DFT results

Pt(MeCp)Me3 adsorbed on AlN(0001), with NH2 on three in four of the top Al atoms and NH3 on the rest, associative (non-dissociative) adsorption at 1.00 nm⁻² by r2SCAN+rVV10 (remark: the slab has an unscreened polarization field) → shortest non-bonded adsorbate H to surface N distance 2.58 Å